cadmoselite (CdSe)
functional: HSE
computed Eg: 1.57 eV
experiment: band gap 1.74 eV (hexagonal)

Sc-Rh-Cu compound ScRhCu2 (space group P4/mmm)
functional: PBEsol+DMFT
computed Eg: 0.00 eV